Calculated properties

| Crystal | Symmetry | System | Method | Remark | Result |
|---|---|---|---|---|---|
| Sr3SeTe2 | C2/m | P atom occupying a Se lattice site, sublattice concentration 1/5 | WC | doubtful: it includes the strain energy of another functional's geometry | substitution energy 3.17 eV |
| TiV2C2 | R-3m | - | MACE-MPA-0 (machine-learned potential) | - | volume per atom 10.7 A^3/atom |
| SrAl12 | I4/mmm | - | LDA | - | density of states N(E) averaged over approximately EF ± 0.4 eV 0.428 states/eV per atom |
| InSb3Se4Te2 | - | sheet | r2SCAN | - | a 4.094 Å; cell length b 7.141 Å; nearest-neighbor distance averaged over all atoms 2.836 Å; thickness between the outermost atoms 6.881 Å; average distance from In to its 6 nearest neighbors 2.828 Å |
| AlInAg2Sc4(10-10) slab | R-3m | t_film = 4.2 Å | r2SCAN+D3(BJ)-ATM | doubtful: it includes the strain energy of another functional's geometry | E_surf 1.55 J/m² |
| Au2Ti2C(10-11) slab | R-3m | t_film = 7.9 Å | HSE06 | - | electron work function 3.70 eV |
| TiIr2In | I4/mmm | - | HSE06 | - | single-crystal elastic constant C33 364.1 GPa; single-crystal elastic constant C44 121.8 GPa; Poisson's ratio (Voigt–Reuss–Hill average) 0.296 |
| Au3Ba2 | R-3m | - | PET-OMAD-S (machine-learned potential) | - | E_f -0.62 eV/atom |
| Y2MgTe4(001) slab | C2/m | t_film = 13.1 Å | PBEsol | - | electron affinity χ 4.42 eV |
| Zr2Al | Cmcm | - | r2SCAN | - | density of states N(E) averaged over approximately EF ± 0.4 eV 0.868 states/eV per atom; polycrystalline shear modulus in the Voigt-Reuss-Hill approximation 58.82 GPa; E_Hill 149.2 GPa; Poisson's ratio (Voigt–Reuss–Hill average) 0.269; longitudinal wave speed cL in a polycrystal 5.742 km s⁻¹; speed of sound (shear waves, polycrystal) 3.230 km s⁻¹ |
| Ta5TiC3 | R3 | neutral Ta vacancy (site 2 of 3), relative to the pure elements, supercell of 36 atoms | MACE-MPA-0 (machine-learned potential) | - | ΔEf 4.51 eV |
| AgPdPtB | R3m | neutral Pt vacancy, relative to the pure elements, supercell of 28 atoms | HSE06 | doubtful: it includes the strain energy of another functional's geometry | ΔEf 1.71 eV |